compound	symmetry	method	shear modulus μ [GPa]	elastic modulus [GPa]	Poisson ratio	volumetric mass density [g/cm3]	bulk modulus under hydrostatic loading [GPa]	Ranganathan–Ostoja-Starzewski anisotropy index	measured
InRh5Mg6	Immm, orthorhombic	r2SCAN	57.4	147	0.28	6.91	113	0.79	-
Rh2Mg5La	Immm, orthorhombic	r2SCAN	26.2	68.9	0.31	4.57	60.8	0.80	-
PtZnBa3O6	R-3c, rhombohedral	r2SCAN	39.9	107	0.34	7.52	111	1.2	-
GaBa3Sb3	Pnma, orthorhombic	r²SCAN+rVV10	18.7	47.4	0.27	5.25	34.3	0.52	density 5.28 g/cm³ (orthorhombic, calculated from X-ray cell)
MoTa5	C2/m, monoclinic	r2SCAN	66.7	181	0.36	15.7	212	0.05	-
Ba2SiS4	Ama2, orthorhombic	r²SCAN+rVV10	16.8	43.7	0.30	3.65	36.4	0.11	Ba2SiS4 (orthorhombic, Pnma): density 3.936 g/cm³ (single crystal, X-ray density)
Sc3MgPd4	I4/mmm	r2SCAN	39.4	106	0.35	6.99	115	0.26	-
MnTaTi3	C2/m, monoclinic	r2SCAN	55.4	148	0.34	8.01	153	0.40	-